Simulation summary

crystal	space group	system	method	remark	surface energy [J m-2]
Sc2Cu2Bi	P4/mbm	(101) surface, 10.0 Å film	HISS	doubtful: it includes the strain energy of another functional's geometry	1.29
Mo2AlC (11-20) surface	R3m	9.0 Å film	r2SCAN	-	2.57